ZnAl5 (P-1) by MACE-MPA-0 (machine-learned potential) (remark: doubtful) -> V/N 16 Å3/atom
Mg₂Lu₃In (#164) by r2SCAN+D3(BJ)-ATM -> V/N 25 Å3/atom